LAK run on Mg6Bi3Sb [Cm, no. 8] (remark: doubtful: it includes the strain energy of another functional's geometry) finished: energy of mixing from Mg3Sb2 and Mg3Bi2 in the P-3m1 structure = 3.170 meV/atom